First-principles data

crystal; symmetry; system; theory; result
LaPtSn2; P21/m; K substituting for La (15-fold site), 1 in 8; MVS; D(E) averaged from about 0.4 eV below to about 0.4 eV above EF 0.352 states/eV per atom
digallium triselenide; I4_1md, tetragonal; neutral Se vacancy defect (Vac_{Se}) (3-fold site), 40-atom cell; HSE06 hybrid DFT; "average outward breathing displacement of the defect's nearest neighbours 0.051 Å; maximum atomic displacement in the host lattice 1.064 Å"
La2Ni2O5; C2/c, monoclinic; -; N12; net magnetization 0.18 Bohr magnetons per atom
PbCuF4; C2/m, monoclinic; (100) slab, 11.7 Å film; HSE06 hybrid DFT; VBM depth below vacuum 8.04 eV
Ta3W2Mo3; Immm; -; r2SCAN meta-GGA; "unit cell dimension a 3.201 Å; cell parameter along the b axis 4.521 Å; lattice parameter c 18.18 Å; density 15.13 g/cm^3; mean nearest-neighbour (NN) spacing 2.732 Å; minimum nearest-neighbour distance 2.693 Å"
LaYAsSb; R3m, rhombohedral; -; DFT (PBEsol); "D(E) averaged from about 0.2 eV below to about 0.2 eV above EF 0.159 states/eV per atom; mean magnitude of the group velocity on the Fermi surface 5.761 10⁵ m/s"
KNaPuCl6; Cm, monoclinic; -; DFT (PBEsol); ΔEf -1.85 eV atom⁻¹
BeCuGaSe3; Cm, monoclinic; (010) slab, 3.8 Å film; DFT (PBEsol); γ_surf 0.38 J m-2